Computed values

formula & space group & method & remark & result \\
\hline
Rb4La3UTe8 & R-3m & r2SCAN+rVV10 shifted to the HSE06 gap & - & calculated absorption onset relative to the band gap 0.05 eV; direct-transition absorption onset at α = 10 × 10⁴ cm⁻¹ 3.41 eV; direct optical absorption coefficient α at λ = 589 nm 2.1 per μm; η_max of an ideal 0.5 μm thick solar cell (direct transitions only) 26.3 % \\
Ba3Bi4 & Fdd2 & r2SCAN+rVV10 & - & E(VB) − E(VB−1) 0.00 eV \\
Nd2Al3Ge4 & Cmce & r²SCAN & metallic, and in good metals electrons carry most of the heat & Pugh ratio (K/G) 1.82; vl 4.74 km/s; shear sound velocity 2.67 km/s; vm 2.97 km/s; Debye temperature (ΘD) 325 K; minimum lattice thermal conductivity κ_min 0.76 W m⁻¹ K⁻¹ \\
Li2CrP2O7 & P21 & r2SCAN+U & - & effective DOS Nv (T = 300 K) 4.7e+20 cm⁻³; energy separation to the next valence band of the same spin 0.00 eV; splitting between the highest spin-up and highest spin-down valence states 2.62 eV \\
LaMg2Al2 & I4/mmm & r²SCAN & - & bulk modulus K 55 GPa \\
Ba2Ag4In3Ga & P-4m2 & r²SCAN & - & ρλ along the worst axis 30.8 ×10⁻¹⁶ Ω m² \\
Sc4AuInC2 & P-6m2 & r²SCAN & - & μ0M 0.052 T; degree of spin polarisation at the Fermi energy 44 % \\
In3WO7 & P1 & r2SCAN+U & - & elastic tensor component C24 -0.1 GPa; elastic tensor component C25 0.7 GPa; elastic tensor component C26 7.1 GPa; elastic tensor component C34 1.2 GPa; elastic tensor component C35 2.2 GPa; elastic tensor component C36 -13.2 GPa \\